DFT results

Crystal, Space group, System, Method, Result
MnP-type platinum silicide, -, "+3% (100) biaxial strain, out-of-plane dimension fixed", mBEEF, density of states within about 0.2 eV of the Fermi energy 0.243 states/eV per atom; strain-induced change in total energy 34.99 meV per atom; direction-averaged in-plane stress σip (positive for tension) 11.75 GPa
TiRuGe (titanium ruthenium germanide), "P-62m, no. 189", -, DFT-HSE06, density of states within about 0.2 eV of the Fermi energy 0.419 states/eV per atom
TiRh2Ge2 (titanium rhodium germanide), "I4/mmm, no. 139", "biaxial ε∥ = +2%, (001) plane", DFT-HSE06, density of states within about 0.2 eV of the Fermi energy 0.430 states/eV per atom; strain-induced change in total energy 10.67 meV per atom; direction-averaged in-plane stress σip (positive for tension) 5.051 GPa
Ta-Hf-W compound TaHfW3, "I4mm, no. 107", -, DFT-r2SCAN, "density of states within about 0.2 eV of the Fermi energy 0.845 states/eV per atom; free-carrier plasma energy averaged over all directions 6.353 eV; Drude ħω_p (ab-plane component) 6.964 eV; product of resistivity and electron mean free path, averaged over directions 7.377 10⁻¹⁶ Ω m²; ρλ perpendicular to the c-axis 6.148 10⁻¹⁶ Ω m²; bulk resistivity × MFP, c direction 12.29 10⁻¹⁶ Ω m²"